{"compound": "CaBi2Se4", "space_group": "I-4m2", "method": "r²SCAN+rVV10", "net magnetization [μ_B/atom]": 0.00}
{"compound": "Sn2SeS", "space_group": "Pmn21", "method": "vdW-DF3-opt2", "net magnetization [μ_B/atom]": 0.00}